## Hf4NiSi (P4/mcc)
r2SCAN results
D(EF) with spin-orbit interaction: 0.80 per eV per atom
cohesive energy per atom with spin-orbit coupling (SOC): 6.08 eV/atom

## intermetallic CaY₃Ru (P2₁/m)
r2SCAN results
nearest-neighbour Y–Ru distance: 2.83 Å
nearest-neighbour Ca–Y distance: 3.61 Å

## CaLaCu4 (Immm)
r2SCAN results
free-carrier plasma frequency: 4.41 eV
root-mean-square Fermi velocity: 4.93 ×10⁵ m/s
ρ·λ: 13.7 ×10⁻¹⁶ Ω m²
lowest free-carrier plasma energy: 3.57 eV
largest intraband plasma frequency: 4.95 eV
ρλ product along the best axis: 12.0 ×10⁻¹⁶ Ω m²

## LaWMoSi₂C (Pmmm)
r2SCAN results
principal EFG component Vzz at the Mo site: 16.0 ×10²¹ V/m²
electric field gradient asymmetry η at the molybdenum nucleus: 0.44
absolute value of the nuclear quadrupole coupling constant of molybdenum: 8.49 MHz
max. NQR freq. (Mo): 2.46 MHz
principal EFG component Vzz at the Si site: 1.95 ×10²¹ V/m²
electric field gradient asymmetry η at the silicon nucleus: 0.09

## intermetallic Ce₂Cu₂Cd (C2/m)
r2SCAN results
largest magnetic moment from the spin density integrated over an atomic sphere: 1.01 μ_B

## Hf2Zr2Pd (C2/m)
r2SCAN results
Fermi-level DOS projected onto Hf 5d orbitals (per eV per Hf atom): 0.85
Fermi-level DOS projected onto Zr 4d orbitals (per eV per Zr atom): 0.96
Fermi-level DOS projected onto Pd 4d orbitals (per eV per Pd atom): 0.22

## Rb₂CeY₂S₆ (rubidium cerium yttrium sulfide) (C2/m)
r2SCAN+rVV10 results
number of 4p electrons per rubidium atom in filled states: 6.0
normalized first moment of the occupied Rb 4p projected density of states about the VBM: -9.76 eV
number of 5d electrons per cerium atom in filled states: 2.1
number of 4f electrons per cerium atom in filled states: 1.0
normalized first moment of the occupied Ce 4f projected density of states about the VBM: -0.47 eV
number of 4d electrons per yttrium atom in filled states: 1.7

## Mg3In2Se6 (R3)
r2SCAN+rVV10 results
nearest-neighbour Mg–Se distance: 2.48 Å
nearest-neighbour In–Se distance: 2.60 Å